Simulation summary

Q: What does r2SCAN+rVV10 give for a single Pt adatom on Ni(100) (remark: this method missed its lab check on barriers)?
A: The hopping barrier along the easiest diffusion direction is 1.071 eV and the barrier for replacement of a surface-layer atom by the adatom (exchange process) is 1.168 eV.

Task: estimate the HSE06-D3(BJ)//r2SCAN+rVV10 result for the reaction AlI2* + F* + SiI4(g) → AlI3* + SiFI3(g) at a top Al atom (originally bonded to 5 F) on (11-20) surface of α-AlF3 (1.39 nm² cell) (remark: not checked against measurements; a state may be metastable).
Answer: ΔE_rxn for the ligand-uptake step 0.63 eV